Computed values

r2SCAN on HSE06 geometries run on Si (silicon), (S_Si–C_Si) defect complex, charge +1, spin 1/2, about C3v symmetry, nucleus: Si with 1 C at 1.91 Å and 3 Si at 2.37 to 2.41 Å, 1.91 Å from the atom with the most spin, mean of 3 alike (remark: sensitive to the k-mesh; rough, as it's sensitive to the k-mesh; the isotropic part lacks core polarization) finished: ²⁹Si isotropic hf coupling (Axx + Ayy + Azz)/3 = 28.8 MHz, anisotropic ²⁹Si hyperfine constant b (A∥ = a + 2b) = 0.93 MHz